Simulation summary

Crystal; Space group; Case; Theory; Remark; Highest-frequency Γ mode without LO–TO splitting [cm^-1]
Mn2P; P4/nmm; on the lattice of Mn2As; PBEsol; without LO-TO splitting; 369
In4BPSb4; R3m; -; PET-OMAD-S (machine-learned potential); without LO-TO splitting; 518
GdPd2In; Fm-3m; -1% biaxial strain in the (001) plane; PBEsol; without LO-TO splitting; 143
MgZn4Se2Te3; R3m; +1% uniaxial strain along [1-100]; PBEsol; without LO-TO splitting; 300